Q: What does r²SCAN give for an O dopant on a Sb site (OSb) in zinc-blende GaSb [F-43m] (charge +1, C3v symmetry, atom: the defect's O, with 3 Ga as neighbours)?
A: The single-atom (Einstein) wavenumber (stiffest axis, with all other atoms held) is 359 cm-1, the single-atom (Einstein) wavenumber (middle axis, with all other atoms held) is 357 cm-1 and the single-atom (Einstein) wavenumber (softest axis, with all other atoms held) is 238 cm-1.